Computed values

Calculations on LiScPdGe (P4̄3m) with EV93 yield a density of states within about 0.4 eV of the Fermi level of 0.462 states/eV per atom.